{"formula": "monoclinic Ga2O3", "case": "titanium–silicon defect pair (Ti(Ga)–Si(Ga)), charge +1, spin 1/2, on the Ga site with 4 O at a mean 1.84 Å and the Ga site with 6 O at a mean 2.00 Å, about Cs symmetry, nucleus: O with 2 Ga at 1.85 Å and 1 Ti at 1.96 Å, 1.96 Å from the atom with the most spin", "xc": "HSE", "¹⁷O principal hyperfine coupling constant (smallest in magnitude) [MHz]": 3.05, "oxygen-17 hyperfine interaction tensor eigenvalue with the middle absolute value [MHz]": 4.03, "¹⁷O principal hyperfine coupling constant (largest in magnitude) [MHz]": 5.15, "core-polarization contribution to the ¹⁷O isotropic hyperfine coupling constant [MHz]": -1.50}
{"formula": "theta-Al2O3", "case": "hafnium–gallium defect pair (Hf(Al)–Ga(Al)), charge 0, spin 1/2, on the Al site with 4 O at a mean 1.77 Å and the Al site with 6 O at a mean 1.93 Å, about C1 symmetry, nucleus: O with 2 Al at 1.77 to 1.83 Å and 1 Hf at 2.03 Å, 2.03 Å from the atom with the most spin", "xc": "HSE", "remark": "this charge is never the stable one", "¹⁷O principal hyperfine coupling constant (smallest in magnitude) [MHz]": -19.8, "oxygen-17 hyperfine interaction tensor eigenvalue with the middle absolute value [MHz]": -20.3, "¹⁷O principal hyperfine coupling constant (largest in magnitude) [MHz]": -41.4, "core-polarization contribution to the ¹⁷O isotropic hyperfine coupling constant [MHz]": 4.18}
{"formula": "magnesium oxide (MgO)", "case": "titanium–nitrogen defect pair (Ti(Mg)–N(O)), charge -1, spin 1, about C2 symmetry, nucleus: O with 5 Mg at 2.03 to 2.14 Å and 1 Ti at 2.19 Å, 2.19 Å from the atom with the most spin, mean of 2 alike", "xc": "HSE", "¹⁷O principal hyperfine coupling constant (smallest in magnitude) [MHz]": 1.84, "oxygen-17 hyperfine interaction tensor eigenvalue with the middle absolute value [MHz]": -2.13, "¹⁷O principal hyperfine coupling constant (largest in magnitude) [MHz]": 3.13, "core-polarization contribution to the ¹⁷O isotropic hyperfine coupling constant [MHz]": 0.88}
{"formula": "monoclinic ZrO2", "sg": "P21/c", "case": "C on O's site next to Nb on Zr's site, charge 0, spin 1/2, on the O site with 4 Zr at a mean 2.21 Å, about C1 symmetry, nucleus: O with 3 Zr at 2.15 to 2.27 Å and 1 Nb at 2.23 Å, 2.54 Å from the atom with the most spin", "xc": "HSE", "remark": "this charge is never the stable one", "¹⁷O principal hyperfine coupling constant (smallest in magnitude) [MHz]": -14.1, "oxygen-17 hyperfine interaction tensor eigenvalue with the middle absolute value [MHz]": -14.6, "¹⁷O principal hyperfine coupling constant (largest in magnitude) [MHz]": -45.7, "core-polarization contribution to the ¹⁷O isotropic hyperfine coupling constant [MHz]": 8.16}
{"formula": "monoclinic HfO2", "sg": "P21/c", "case": "strontium–tin defect pair (Sr(Hf)–Sn(Hf)), charge -1, spin 1/2, about C1 symmetry, nucleus: O with 1 Sn at 1.99 Å, 1 Hf at 2.08 Å, 1 O at 2.12 Å and 1 Sr at 2.44 Å, 2.12 Å from the atom with the most spin", "xc": "HSE", "remark": "this charge is never the stable one", "¹⁷O principal hyperfine coupling constant (smallest in magnitude) [MHz]": 16.7, "oxygen-17 hyperfine interaction tensor eigenvalue with the middle absolute value [MHz]": 17.9, "¹⁷O principal hyperfine coupling constant (largest in magnitude) [MHz]": -204, "core-polarization contribution to the ¹⁷O isotropic hyperfine coupling constant [MHz]": 63.7}
{"formula": "zinc oxide (ZnO)", "case": "nitrogen in an interstitial position (N(i)), charge 0, spin 1/2, about Cs symmetry, nucleus: O with 4 Zn at 1.95 to 1.98 Å, 2.99 Å from the atom with the most spin, mean of 2 alike", "xc": "HSE", "¹⁷O principal hyperfine coupling constant (smallest in magnitude) [MHz]": -3.62, "oxygen-17 hyperfine interaction tensor eigenvalue with the middle absolute value [MHz]": -3.77, "¹⁷O principal hyperfine coupling constant (largest in magnitude) [MHz]": -7.91, "core-polarization contribution to the ¹⁷O isotropic hyperfine coupling constant [MHz]": 0.81}
{"formula": "rutile TiO2", "sg": "P42/mnm", "case": "Ru on Ti's site, charge +1, spin 3/2, about D2h symmetry, nucleus: O with 3 Ti at 1.95 to 1.96 Å, 4.09 Å from the atom with the most spin, mean of 8 alike", "xc": "HSE", "¹⁷O principal hyperfine coupling constant (smallest in magnitude) [MHz]": 0.08, "oxygen-17 hyperfine interaction tensor eigenvalue with the middle absolute value [MHz]": 0.11, "¹⁷O principal hyperfine coupling constant (largest in magnitude) [MHz]": -0.67, "core-polarization contribution to the ¹⁷O isotropic hyperfine coupling constant [MHz]": 0.11}
{"formula": "hafnium zirconium oxide (HfZrO4)", "sg": "Pc", "case": "strontium–nitrogen defect pair (Sr(Hf)–N(O)), polar orthorhombic phase, Hf and Zr in alternate (001) planes, charge 0, spin 1/2, on the O site with 2 Hf and 1 Zr at a mean 2.11 Å, about C1 symmetry, nucleus: O with 1 N at 1.38 Å, 2 Zr at 2.26 to 2.35 Å and 2 Hf at 2.37 to 2.64 Å, 1.38 Å from the atom with the most spin", "xc": "HSE", "¹⁷O principal hyperfine coupling constant (smallest in magnitude) [MHz]": 10.6, "oxygen-17 hyperfine interaction tensor eigenvalue with the middle absolute value [MHz]": 14.4, "¹⁷O principal hyperfine coupling constant (largest in magnitude) [MHz]": -69.9, "core-polarization contribution to the ¹⁷O isotropic hyperfine coupling constant [MHz]": 21.0}
{"formula": "α-quartz SiO2", "case": "technetium at the silicon position (Tc(Si)), charge 0, spin 1/2, about C2 symmetry, nucleus: O with 2 Si at 1.61 Å, 3.95 Å from the atom with the most spin, mean of 2 alike", "xc": "HSE", "remark": "the ground state is unsure", "¹⁷O principal hyperfine coupling constant (smallest in magnitude) [MHz]": -0.05, "oxygen-17 hyperfine interaction tensor eigenvalue with the middle absolute value [MHz]": -0.12, "¹⁷O principal hyperfine coupling constant (largest in magnitude) [MHz]": -1.12, "core-polarization contribution to the ¹⁷O isotropic hyperfine coupling constant [MHz]": 0.17}
{"formula": "hexagonal GeO2", "case": "hafnium–hafnium defect pair (Hf(Ge)–Hf(Ge)), charge +1, spin 1/2, about C1 symmetry, nucleus: O with 1 Ge at 1.74 Å and 1 Hf at 1.94 Å, 2.54 Å from the atom with the most spin", "xc": "HSE", "remark": "a lower, rearranged state exists", "¹⁷O principal hyperfine coupling constant (smallest in magnitude) [MHz]": -4.46, "oxygen-17 hyperfine interaction tensor eigenvalue with the middle absolute value [MHz]": -4.73, "¹⁷O principal hyperfine coupling constant (largest in magnitude) [MHz]": -55.3, "core-polarization contribution to the ¹⁷O isotropic hyperfine coupling constant [MHz]": 14.2}
{"formula": "C-type Y2O3", "case": "titanium at the yttrium position (Ti(Y)), charge +2, spin 1/2, on the Y site with 6 O at a mean 2.28 Å, about C1 symmetry, nucleus: O with 1 Ti at 1.90 Å and 3 Y at 2.40 to 2.54 Å, 2.83 Å from the atom with the most spin", "xc": "HSE", "¹⁷O principal hyperfine coupling constant (smallest in magnitude) [MHz]": 0.79, "oxygen-17 hyperfine interaction tensor eigenvalue with the middle absolute value [MHz]": 0.85, "¹⁷O principal hyperfine coupling constant (largest in magnitude) [MHz]": -24.9, "core-polarization contribution to the ¹⁷O isotropic hyperfine coupling constant [MHz]": 7.36}